Calculated properties

SrMg2Sn2 [P4/nmm], neutral Mg vacancy (4-fold site), 30-atom cell, from the pure elements | SG4 (remark: doubtful: it includes the strain energy of another functional's geometry) | E_form 1.7 eV
Cd3ZnS2Te2 [Pmm2], V_S^× center (next to 4 Cd), 32-atom supercell, referenced to the pure elements | HSE06 hybrid DFT (remark: doubtful: it includes the strain energy of another functional's geometry) | E_form 2.9 eV
LaYBi2 [R-3m], Li_i^× center, 28-atom supercell, referenced to the pure elements | HSE06 hybrid DFT (remark: doubtful: it includes the strain energy of another functional's geometry) | E_form 0.0 eV
In4N3As [P3m1], neutral N vacancy (site 1 of 3), 32-atom cell, from the pure elements | PET-OMAD-S+D3(BJ) (machine-learned potential) | E_form 1.5 eV
TiNb [I4/mmm], neutral Ti-on-Nb antisite (site 2 of 2), 32-atom cell, Ti-rich | r2SCAN+D3(BJ) | E_form 0.1 eV
GaAlNP [Cm], neutral P vacancy (site 3 of 3), 36-atom cell, from the pure elements | r2SCAN meta-GGA | E_form 3.0 eV
Hf4ZrS8Te2, neutral S vacancy (site 2 of 4) in a sheet, 30-atom cell, from the pure elements | MACE-MPA-0 (machine-learned potential) | E_form 2.8 eV
Cu4GaTe5 [Cm], V_Te^× center (site 3 of 5), 30-atom supercell, referenced to the pure elements | r2SCAN meta-GGA | E_form 1.5 eV
GeSi5 [P2], V_Ge^× center, 48-atom simulation cell, Ge-rich chemical potentials | DFT-LDA (remark: doubtful: it includes the strain energy of another functional's geometry) | E_form 3.6 eV
LiScNiSi [F-43m], neutral Ni vacancy, 32-atom cell, from the pure elements | MS2 (remark: doubtful: it includes the strain energy of another functional's geometry) | E_form 1.6 eV
Ga5AlAs2Sb4 [Cm], H_i^× center, 36-atom supercell, referenced to the pure elements | DFT-LDA (remark: doubtful: it includes the strain energy of another functional's geometry) | E_form 0.9 eV
Ba2IrO6 [Fm-3m], V_Ba^× center, 72-atom supercell, referenced to the pure elements | r2SCAN meta-GGA (remark: doubtful) | E_form 8.9 eV
CsLiHgSe2 [C2/m], V_Se^× center, 30-atom supercell, referenced to the pure elements | r2SCAN+D3(BJ)-ATM | E_form 1.7 eV
Nb2Ge [I4/mcm], V_Ge^× center, 24-atom simulation cell, Nb-rich chemical potentials | PET-OMat-S (machine-learned potential) | E_form 1.4 eV
Y2ScGa2 [P4/mbm], V_Sc^× center, 30-atom supercell, referenced to the pure elements | DFT (PBEsol) | E_form 2.2 eV
Mg5Ni3O8 [R-3m], V_Mg^× center (site 3 of 3), 32-atom supercell, referenced to the pure elements | r2SCAN meta-GGA (remark: doubtful: two programs disagree under PBEsol) | E_form 5.9 eV
Ti2NbZn [P4/mmm], V_Nb^× center, 32-atom supercell, referenced to the pure elements | DFT (PBEsol) | E_form 1.9 eV
Ag11CuSn3Sb [Pmm2], V_Ag^× center (site 6 of 6), 32-atom supercell, referenced to the pure elements | r2SCAN+D3(BJ)-ATM | E_form 0.5 eV
Y3PtPd2Sn3 [P31m], Pd_Y^× center, 27-atom supercell, referenced to the pure elements | DFT (PBEsol) | E_form 2.7 eV
Ti6GaSn2 [P31m], neutral Ga-on-Sn antisite, 27-atom cell, from the pure elements | HSE06 hybrid DFT (remark: doubtful: it includes the strain energy of another functional's geometry) | E_form 0.1 eV
Mo2CrIr5 [Amm2], V_Ir^× center (site 3 of 3), 32-atom supercell, referenced to the pure elements | r2SCAN meta-GGA | E_form 3.4 eV
RhPd8 [I4/mmm], neutral H interstitial, 27-atom cell, Rh-rich | r2SCAN+SOC (remark: doubtful: it includes the strain energy of another functional's geometry) | E_form 0.0 eV
ReOCl4 [I4], neutral Cl vacancy, 30-atom cell, from the pure elements | optB86b-vdW (remark: doubtful: it includes the strain energy of another functional's geometry) | E_form 2.0 eV
Sr7In3O2 [P2/m], V_Sr^× center (site 4 of 4), 24-atom supercell, referenced to the pure elements | r2SCAN+SOC | E_form 1.3 eV
Sc3NiGa3Si2 [P31m], V_Si^× center, 27-atom supercell, referenced to the pure elements | PET-OMat-S (machine-learned potential) | E_form 1.4 eV
SrCdSbBr [R-3m], neutral Cd interstitial, 32-atom cell, from the pure elements | optB88-vdW (remark: doubtful: it includes the strain energy of another functional's geometry) | E_form 1.5 eV
Pb4SSe3 [Imm2], Pb_Se^× center (site 2 of 2), 32-atom supercell, referenced to the pure elements | HSE06 hybrid DFT (remark: doubtful: it includes the strain energy of another functional's geometry) | E_form 3.3 eV
BaPdSb2 [P21/m], V_Ba^× center, 32-atom supercell, referenced to the pure elements | HSE06 hybrid DFT (remark: doubtful: it includes the strain energy of another functional's geometry) | E_form 4.0 eV
CsMnVCl6 [P312], O_i^× center, 27-atom supercell, referenced to the pure elements | DFT (PBEsol) | E_form 2.3 eV
K2PbHfSe4 [P2/m], Se_i^× center, 32-atom supercell, referenced to the pure elements | r2SCAN meta-GGA | E_form 0.8 eV
Ga2Al3PAs4 [R3m], V_As^× center (site 4 of 4), 70-atom supercell, referenced to the pure elements | r2SCAN+D3(BJ)-ATM | E_form 4.3 eV
Y3WO7 [C2221], V_O^× center (site 2 of 5), 44-atom supercell, referenced to the pure elements | WC (remark: doubtful: it includes the strain energy of another functional's geometry) | E_form 3.0 eV